DFT results

We ran PBE+SOC on a 2D slab of MoO<sub>3</sub> (strained -0.75% along both in-plane axes) and found that its reciprocal of the direction-averaged inverse hole effective mass is 1.173 mₑ.